Computed values

Compound, Case, Functional, Remark, Result
bare (111) face of copper, "reaction CoCp(CO)2 → Co(CO)2* + C5H5* (CoCp(CO)2 = dicarbonyl(cyclopentadienyl)cobalt), lateral cell area: 0.88 nm²", rev-vdW-DF2//r2SCAN+rVV10, not checked against measurements; its electronic state is in doubt; the path was followed in a higher electronic state, reaction energy from the separated reactants to the adsorbed products -0.66 eV
amorphous SiO2 with 4.1 OH per nm², "reaction O-[C3H9Si]* + Ni(dmap)2 → O-Ni(dmap)* + [C3H9Si]dmap (Ni(dmap)2 = bis(1-dimethylamino-2-propoxo)nickel) at a full inhibitor layer of (dimethylamino)trimethylsilane (bound by SiMe3(NMe2) + H* → SiC3H9* + C2H7N; 2.8 per nm²), 1.45 nm² cell", ωB97M-V//r2SCAN+rVV10, not checked against measurements; one patch of a glass that a learned potential made; the slab has a lower form, reaction energy from the separated reactants to the adsorbed products 0.92 eV; reaction energy between isolated reactants and isolated products 0.51 eV
clean (100)-oriented TiN surface, "reaction Ru(tmm)(CO)3 → Ru(tmm)(CO)2* + CO* (Ru(tmm)(CO)3 = tricarbonyl(trimethylenemethane)ruthenium) at a full inhibitor layer of 2,2,6,6-tetramethyl-3,5-heptanedione (enol) (bound by Hthd → C11H19O2* + ½ H2; 1.7 per nm²), lateral cell area: 1.78 nm²", rev-vdW-DF2//r2SCAN+rVV10, not checked against measurements, reaction energy from the separated reactants to the adsorbed products 0.45 eV
product state of O-H* + Ru(dmpd)2 → O-Ru(dmpd)* + Hdmpd on amorphous HfO₂ with 6.7 OH per nm², "reaction Ru(dmpd)* + H2 → RuH(dmpd)* + H* (with that H on an atom that held the fragment), lateral cell area: 1.19 nm²", ωB97M-V//r2SCAN+rVV10, not checked against measurements; one patch of a glass that a learned potential made; the precursor's own reaction is doubtful; the product is barely a minimum, reaction energy from the separated reactants to the adsorbed products 0.49 eV
clean (110)-oriented RuO₂ surface, "reaction Hf(NMe2)4 → Hf(NMe2)3* + NMe2* (Hf(NMe2)4 = tetrakis(dimethylamido)hafnium), lateral cell area: 1.18 nm²", rev-vdW-DF2//r2SCAN+rVV10, not checked against measurements; its electronic state is in doubt; r2SCAN+rVV10's magnetism here may be an artefact, "reaction energy from the separated reactants to the adsorbed products, with the surface annealed -5.83 eV"
amorphous Al₂O₃ with 7.2 OH per 100 Å² of surface, "reaction O-[C10H23Si]* + MoO2Cl2 → O-MoOCl2(O[C10H23Si])* at a full inhibitor layer of (dimethylamino)dimethyl(octyl)silane (bound by SiMe2(nOct)(NMe2) + H* → SiC10H23* + C2H7N; 2.7 per nm²), lateral cell area: 1.11 nm²", r2SCAN+rVV10, not checked against measurements; one patch of a glass that a learned potential made; the slab has a lower form, reaction energy from the separated reactants to the adsorbed products -0.94 eV
amorphous MoO3 with 4.1 OH per nm² (a model of molybdenum's native oxide), "reaction Ru(tmm)(CO)3 → Ru(tmm)(CO)2* + CO (Ru(tmm)(CO)3 = tricarbonyl(trimethylenemethane)ruthenium) at a full inhibitor layer of ethanol (bound by EtOH + OH* → C2H5O* + H2O; 3.4 per nm²), 1.46 nm² cell", optB88-vdW//r2SCAN+rVV10, not checked against measurements; a structure isn't fully relaxed; one patch of a glass that a learned potential made, reaction energy from the separated reactants to the adsorbed products 0.19 eV; reaction energy between isolated reactants and isolated products 0.46 eV
bare (111) face of platinum, "reaction Ru(tmm)(CO)3 → Ru(tmm)(CO)2* + CO* (Ru(tmm)(CO)3 = tricarbonyl(trimethylenemethane)ruthenium) at a full inhibitor layer of butylphosphonic acid (bound by BuPO3H2 → PC4H10O3* + ½ H2; 4.8 per nm²), less one molecule per cell,, lateral cell area: 1.67 nm²", r2SCAN+rVV10, not checked against measurements; the reference layer relaxed to a lower form, reaction energy from the separated reactants to the adsorbed products -1.41 eV
"Si0.5Ge0.5(100), with OH on each dimer's Si and H on its Ge, on alternate sides of the row", "reaction Ru(tmm)(CO)3 → Ru(tmm)(CO)2* + CO (Ru(tmm)(CO)3 = tricarbonyl(trimethylenemethane)ruthenium) at a full inhibitor layer of (dimethylamino)trimethylsilane (bound by SiMe3(NMe2) + H* → SiC3H9* + C2H7N; 3.3 per nm²), less one molecule per cell,, 1.22 nm² cell", rev-vdW-DF2//r2SCAN+rVV10, not checked against measurements; one random arrangement of the alloy, reaction energy between isolated reactants and isolated products 1.10 eV
"bare cubic TaN(100), distorted", "reaction Hf(NMe2)4 → Hf(NMe2)3* + NMe2* (Hf(NMe2)4 = tetrakis(dimethylamido)hafnium), 1.54 nm² cell", RPBE//r2SCAN+rVV10, not checked against measurements; a structure isn't fully relaxed; its electronic state is in doubt; the ideal slab's distortion is peculiar to this cell, reaction energy from the separated reactants to the adsorbed products -0.67 eV
bare (110) face of tungsten, "reaction C6H18NSi2* → CH2* + C5H16NSi2* at a full inhibitor layer of hexamethyldisilazane (bound by SiMe3(NHSiMe3) → Si2C6H18N* + ½ H2; 2.0 per nm²), lateral cell area: 1.48 nm²", RPBE//r2SCAN+rVV10, r2SCAN+rVV10 missed its lab check on layers' densities and losses; some of the layer's molecules broke further as it was packed; the products may lie far above their lowest places, ΔE_rxn (adsorbed products) 0.26 eV
a-Si₃N₄ surface bearing 4.3 NH₂ groups and 4.3 NH groups per nm², "reaction Ru(tmm)(CO)3 → Ru(tmm)(CO)2* + CO (Ru(tmm)(CO)3 = tricarbonyl(trimethylenemethane)ruthenium) at a full inhibitor layer of pinacolborane (bound by HBpin + H* → BC6H12O2* + H2; 1.7 per nm²), lateral cell area: 1.16 nm²", r2SCAN+rVV10, not checked against measurements; a spectator ligand has slipped on or left its metal; its edge-sharing tetrahedra may be unusually reactive; one patch of a glass that a learned potential made; the slab has a lower form, reaction energy from the separated reactants to the adsorbed products 1.67 eV; reaction energy between isolated reactants and isolated products 1.87 eV